We ran r²SCAN with the gap of HSE06, with independent particles on HfTiNb4O8N4 (#4) and found that its 532 nm k value of the film is 0.00 and its refractive index n of the film at 532 nm is 2.90.